First-principles data

formula	space group	case	theory	remark	net spin moment [μB per atom]
Ti2FeIr2CuGa2	P-4m2	-1.5% biaxial strain in the (001) plane, other dimensions held	DFT-PBEsol	-	0.0
Mn-Co-Ni compound Mn2CoNi	Cmmm	-	DFT-PBEsol	-	0.6
USn3	Pm-3m	-	PBEsol+SOC	not the ground state; doubtful	0.2
Sc4TiMnPt6	P-3m1	on the lattice of Sc4TiMnNi6	BEEF-vdW	-	0.2